Simulation summary

α-cristobalite SiO2(101) with 4.9 single silanols per nm², band of the O-H stretch of hydrogen-bonded OH bonded to Si (one mode per cell) at the reacting site before the step O-MoOCl3* + H2O → O-MoOCl2(OH)* + HCl (earlier: MoOCl4 binds at O-H and loses Cl as HCl), 1.6 nm² cell
functional: rev-vdW-DF2
remark: such values missed their lab check in r2SCAN+rVV10
harmonic vibrational frequency: 3521 cm-1